r2SCAN gives triclinic Fr2 In2 O16 Te6 [P-1, no. 2] a number of 5s electrons per indium atom in filled states of 0.5, an occupied In 5s band center relative to the valence band maximum of -5.24 eV, a number of 5p electrons per indium atom in filled states of 0.8, an occupied In 5p band center relative to the valence band maximum of -3.71 eV, a number of 5s electrons per tellurium atom in filled states of 1.3 and an occupied Te 5s band center relative to the valence band maximum of -7.99 eV.